[G₀W₀@r2SCAN, with spin-orbit coupling where it matters, averaged at 300 K, over all directions] ZnInGaGeAs4 (space group Pc): average electron effective mass (G0W0) = 0.05 m₀